Calculated properties

Ni2 Si1 (#62), F bound to the Ni vacancy, energetically preferred Ni site, 1 Si in the coordination shell of F by RPBE on rescaled r2SCAN geometries (remark: not checked against measurements) => Eb of interstitial F to the vacancy (no ZPE, Eb > 0 for attraction) 1.90 eV, vacancy trap binding energy for the fluorine interstitial (attraction positive, r2SCAN ZPVE included) 1.91 eV